First-principles data

Within r2SCAN on r2SCAN+rVV10 geometries, a surface O atom (bonded to H and Si, and to Hf of the adsorbate; level with the adsorbate-free surface's top heavy atom) beside the adsorbed product of the step O-Hf(OMe)3* → O-HfH(OMe)2* + H2C=O (earlier: Hf(OMe)4 monomer binds at O-H and loses OMe as MeOH) on α-cristobalite SiO2(101) with 4.9 Q³ silanols/nm² (areal coverage of 0.61 per square nanometer) (remark: the product may have lower forms) is found to have an atoms-in-molecules (AIM) charge on O in the ground state of -1.45 e and a Bader charge of O with the core hole (hole charge included) of -0.91 e.
Within r2SCAN on r2SCAN+rVV10 geometries, a surface O atom (bonded to H and Hf, and to B of the adsorbate; 0.2 Å above the adsorbate-free surface's top heavy atom) beside reacted B2H6 (rearranged) on hydroxylated monoclinic HfO2(-111) surface (2.3 terminal OH/nm², 2.3 bridging OH/nm²) (areal coverage of 0.76 per square nanometer) (remark: other products may be lower) is found to have an atoms-in-molecules (AIM) charge on O in the ground state of -1.41 e and a Bader charge of O with the core hole (hole charge included) of -0.90 e.